Calculated properties

compound; space group; system; functional; remark; result
Mg4Ta3TiN8; R-3m, no. 166; neutral vacant Mg site (site 2 of 2), supercell of 32 atoms; AM05; -; D(E) averaged from about 0.4 eV below to about 0.4 eV above EF 0.257 states/eV per atom
Rh2Cu; P-3m1, no. 164; -; optPBE-vdW; -; D(E) averaged from about 0.4 eV below to about 0.4 eV above EF 1.210 states/eV per atom
La6CoZn2; P-62m, no. 189; Zn-site Au, substituted fraction x = 1/6; r2SCAN+SOC; -; D(E) averaged from about 0.4 eV below to about 0.4 eV above EF 1.139 states/eV per atom
CoN (cobalt mononitride); F-43m, no. 216; -; PBEsol; -; D(E) averaged from about 0.4 eV below to about 0.4 eV above EF 0.703 states/eV per atom
Ag2Cu3AuI8; C2; -; OFR2; -; D(E) averaged from about 0.4 eV below to about 0.4 eV above EF 0.780 states/eV per atom
SnSi4C2Ge3; Cm, no. 8; neutral antisite Ge on the C sublattice, supercell of 30 atoms; HSE12s; -; D(E) averaged from about 0.4 eV below to about 0.4 eV above EF 0.107 states/eV per atom
Sc3Ti5N8; R-3m, no. 166; neutral antisite Ti on the Sc sublattice, supercell of 32 atoms; HSE06; -; D(E) averaged from about 0.4 eV below to about 0.4 eV above EF 0.301 states/eV per atom
Ca3Ir2B; C2/c, no. 15; neutral vacant Ca site (3-fold site), supercell of 24 atoms; PBEsol; -; D(E) averaged from about 0.4 eV below to about 0.4 eV above EF 0.403 states/eV per atom
Ti2CoAl; I4/mmm, no. 139; neutral antisite Ti on the Co sublattice, supercell of 32 atoms; r²SCAN; doubtful: the cells may be in different spin or electronic states, so their differences needn't come from the stated change; "D(E) averaged from about 0.4 eV below to about 0.4 eV above EF 0.798 states/eV per atom; spin polarization ratio near the Fermi energy 10.77 %; M_tot per cell 7.534 μ_B"
Mg3Sc4Rh; P4/mmm, no. 123; neutral vacant Sc site (13-fold site), supercell of 32 atoms; r2SCAN+D3(BJ)-ATM; -; "D(E) averaged from about 0.4 eV below to about 0.4 eV above EF 0.805 states/eV per atom; spin polarization ratio near the Fermi energy 11.74 %; largest single-site spin moment (m_max) 0.460 μ_B"
HfPtPd2Te8; P3m1, no. 156; neutral vacant Pd site (site 1 of 2), supercell of 36 atoms; MS-B86bl; -; D(E) averaged from about 0.4 eV below to about 0.4 eV above EF 0.418 states/eV per atom
K2CoS2; Ibam; -; PBEsol; not the ground state; "D(E) averaged from about 0.4 eV below to about 0.4 eV above EF 0.589 states/eV per atom; spin polarization ratio near the Fermi energy -70.16 %; largest single-site spin moment (m_max) 2.166 μ_B"
La2Pd4P3; C2; neutral P-on-Pd antisite (4-fold site), 36-atom cell; HSE06; -; D(E) averaged from about 0.4 eV below to about 0.4 eV above EF 0.205 states/eV per atom
ZrAuAl2; P4/mmm, no. 123; neutral vacant Al site, supercell of 32 atoms; HSE06; -; D(E) averaged from about 0.4 eV below to about 0.4 eV above EF 0.365 states/eV per atom
Zr5Ti5Ge6; Amm2; neutral Ti vacancy (5-fold site), 32-atom cell; PBEsol; -; D(E) averaged from about 0.4 eV below to about 0.4 eV above EF 0.646 states/eV per atom
MnFe5Ni6; P4/mmm, no. 123; Ni-site Pt (site 2 of 3), doped with 16.7% platinum; HSE06; -; "D(E) averaged from about 0.4 eV below to about 0.4 eV above EF 0.446 states/eV per atom; spin polarization ratio near the Fermi energy -54.65 %; M_tot per cell 22.91 μ_B; largest single-site spin moment (m_max) 3.872 μ_B"
Fe5RhPt2; I4/mmm; Ag substituting for Rh, 1 in 4; BEEF-vdW; -; "D(E) averaged from about 0.4 eV below to about 0.4 eV above EF 1.011 states/eV per atom; spin polarization ratio near the Fermi energy -36.25 %; M_tot per cell 59.07 μ_B; largest single-site spin moment (m_max) 2.772 μ_B"
Sn2SSe2Te; Imm2, no. 44; -; HSE06; -; D(E) averaged from about 0.4 eV below to about 0.4 eV above EF 0.075 states/eV per atom
Ti5InGa2; I4/mcm, no. 140; neutral antisite In on the Ti sublattice (11-fold site), supercell of 32 atoms; LDA; -; D(E) averaged from about 0.4 eV below to about 0.4 eV above EF 1.180 states/eV per atom
TaPt3Se8; P-3m1, no. 164; neutral antisite Pt on the Se sublattice (site 1 of 4), supercell of 36 atoms; rVV10; -; D(E) averaged from about 0.4 eV below to about 0.4 eV above EF 0.306 states/eV per atom
HgFeC4N4S4; I-4, no. 82; -; HSE06; -; "D(E) averaged from about 0.4 eV below to about 0.4 eV above EF 0.000 states/eV per atom; largest single-site spin moment (m_max) 3.353 μ_B"
ZrMoSe3Te; P3m1, no. 156; -; LDA; -; D(E) averaged from about 0.4 eV below to about 0.4 eV above EF 0.439 states/eV per atom
HfZr2PtAu2Al3; Amm2, no. 38; Au-site Ag, doped with 12.5% silver; PBEsol; -; D(E) averaged from about 0.4 eV below to about 0.4 eV above EF 0.443 states/eV per atom
Ti2ZnN; P63/mmc; Bi substituting for Ti, 25% Bi; r²SCAN; -; D(E) averaged from about 0.4 eV below to about 0.4 eV above EF 0.440 states/eV per atom